{"compound": "VCuSb", "space_group": "P4/nmm", "method": "r²SCAN", "optical dielectric constant (real part, 633 nm)": 7.2, "absorptive part ε2 of the complex permittivity for 633 nm light": 18}
{"compound": "HfZr12In3", "space_group": "P4/mmm", "method": "r²SCAN", "optical dielectric constant (real part, 633 nm)": -4.1, "absorptive part ε2 of the complex permittivity for 633 nm light": 22}
{"compound": "Cu5Zn4", "space_group": "I4/mmm", "method": "r²SCAN", "optical dielectric constant (real part, 633 nm)": -13, "absorptive part ε2 of the complex permittivity for 633 nm light": 3.1}
{"compound": "Fe2MoAl", "space_group": "Fm-3m", "method": "r²SCAN", "optical dielectric constant (real part, 633 nm)": 3.1, "absorptive part ε2 of the complex permittivity for 633 nm light": 26}
{"compound": "Pt5GaBi", "space_group": "P4/mmm", "method": "r²SCAN", "optical dielectric constant (real part, 633 nm)": -5.5, "absorptive part ε2 of the complex permittivity for 633 nm light": 33}
{"compound": "BaAu2GaGe", "space_group": "P4/nmm", "method": "r²SCAN", "optical dielectric constant (real part, 633 nm)": -7.0, "absorptive part ε2 of the complex permittivity for 633 nm light": 17}
{"compound": "Zr3Ni2RhGa3", "space_group": "P-62m", "method": "r²SCAN", "optical dielectric constant (real part, 633 nm)": 16, "absorptive part ε2 of the complex permittivity for 633 nm light": 21}
{"compound": "Mg2Rh5PdB2", "space_group": "P4/mbm", "method": "r²SCAN", "optical dielectric constant (real part, 633 nm)": -6.1, "absorptive part ε2 of the complex permittivity for 633 nm light": 24}
{"compound": "CaScIr", "space_group": "P4/nmm", "method": "r²SCAN", "optical dielectric constant (real part, 633 nm)": -6.2, "absorptive part ε2 of the complex permittivity for 633 nm light": 10}
{"compound": "Ba2Au3SnGe4", "space_group": "P-4m2", "method": "r²SCAN", "optical dielectric constant (real part, 633 nm)": 0.27, "absorptive part ε2 of the complex permittivity for 633 nm light": 21}
{"compound": "BaMgAuZn2", "space_group": "Imm2", "method": "r²SCAN", "optical dielectric constant (real part, 633 nm)": -13, "absorptive part ε2 of the complex permittivity for 633 nm light": 9.6}
{"compound": "Hf6ZrIn", "space_group": "Amm2", "method": "r²SCAN", "optical dielectric constant (real part, 633 nm)": -1.9, "absorptive part ε2 of the complex permittivity for 633 nm light": 24}
{"compound": "L10 NiPt", "space_group": "P4/mmm", "method": "r²SCAN", "optical dielectric constant (real part, 633 nm)": -17, "absorptive part ε2 of the complex permittivity for 633 nm light": 23}
{"compound": "Pt15AgZn4", "space_group": "P4/mmm", "method": "r²SCAN", "optical dielectric constant (real part, 633 nm)": -12, "absorptive part ε2 of the complex permittivity for 633 nm light": 23}
{"compound": "HfCo4Ni", "space_group": "F-43m", "method": "r²SCAN", "optical dielectric constant (real part, 633 nm)": -2.1, "absorptive part ε2 of the complex permittivity for 633 nm light": 24}
{"compound": "SrSb3", "space_group": "C2/m", "method": "r2SCAN+rVV10", "optical dielectric constant (real part, 633 nm)": 18, "absorptive part ε2 of the complex permittivity for 633 nm light": 18}
{"compound": "SrRu2P2", "space_group": "I4/mmm", "method": "r²SCAN", "optical dielectric constant (real part, 633 nm)": 2.7, "absorptive part ε2 of the complex permittivity for 633 nm light": 13}
{"compound": "WRhIr", "space_group": "P21/m", "method": "r²SCAN", "optical dielectric constant (real part, 633 nm)": 13, "absorptive part ε2 of the complex permittivity for 633 nm light": 34}
{"compound": "Y6Ge2SbSe3", "space_group": "C2/m", "method": "r2SCAN+rVV10", "optical dielectric constant (real part, 633 nm)": 6.2, "absorptive part ε2 of the complex permittivity for 633 nm light": 9.8}
{"compound": "Sc3Pd2Au3", "space_group": "P-62m", "method": "r²SCAN", "optical dielectric constant (real part, 633 nm)": -1.7, "absorptive part ε2 of the complex permittivity for 633 nm light": 14}
{"compound": "La4Pd5Cu2", "space_group": "P2/m", "method": "r²SCAN", "optical dielectric constant (real part, 633 nm)": 2.3, "absorptive part ε2 of the complex permittivity for 633 nm light": 14}
{"compound": "HfTe", "space_group": "P-6m2", "method": "r²SCAN", "optical dielectric constant (real part, 633 nm)": 7.9, "absorptive part ε2 of the complex permittivity for 633 nm light": 16}
{"compound": "Y2MoRu5B2", "space_group": "P4/mbm", "method": "r²SCAN", "optical dielectric constant (real part, 633 nm)": 13, "absorptive part ε2 of the complex permittivity for 633 nm light": 30}
{"compound": "Sc2AgAl8", "space_group": "P4/mmm", "method": "r²SCAN", "optical dielectric constant (real part, 633 nm)": 9.7, "absorptive part ε2 of the complex permittivity for 633 nm light": 27}
{"compound": "Ba2Sn2As2P", "space_group": "C2/m", "method": "r2SCAN+rVV10", "optical dielectric constant (real part, 633 nm)": 12, "absorptive part ε2 of the complex permittivity for 633 nm light": 11}
{"compound": "Zr4Co7Ge6", "space_group": "Im-3m", "method": "r²SCAN", "optical dielectric constant (real part, 633 nm)": 9.0, "absorptive part ε2 of the complex permittivity for 633 nm light": 27}
{"compound": "ordered Ba0.5Sr0.5Cu", "space_group": "P63mc", "method": "r2SCAN+rVV10", "optical dielectric constant (real part, 633 nm)": -11, "absorptive part ε2 of the complex permittivity for 633 nm light": 7.7}
{"compound": "CaAu3Ge2", "space_group": "C2/m", "method": "r²SCAN", "optical dielectric constant (real part, 633 nm)": -2.7, "absorptive part ε2 of the complex permittivity for 633 nm light": 26}
{"compound": "CaPd4P3", "space_group": "P4/mmm", "method": "r²SCAN", "optical dielectric constant (real part, 633 nm)": -1.8, "absorptive part ε2 of the complex permittivity for 633 nm light": 8.6}
{"compound": "Ba7Sb3O2", "space_group": "I4/mmm", "method": "r2SCAN+rVV10", "optical dielectric constant (real part, 633 nm)": 9.1, "absorptive part ε2 of the complex permittivity for 633 nm light": 3.4}
{"compound": "Sr3Ru2Sn7", "space_group": "Cmmm", "method": "r²SCAN", "optical dielectric constant (real part, 633 nm)": -1.9, "absorptive part ε2 of the complex permittivity for 633 nm light": 12}
{"compound": "Ba2Pd4Ge3As", "space_group": "P-4m2", "method": "r²SCAN", "optical dielectric constant (real part, 633 nm)": -8.4, "absorptive part ε2 of the complex permittivity for 633 nm light": 12}